r2SCAN+rVV10 run on coherent epitaxial Hf layer on clean TaC(100) finished: ε_xx = ε_yy relative to fcc (100) at equal atomic volume (positive = tension) = 0.0 %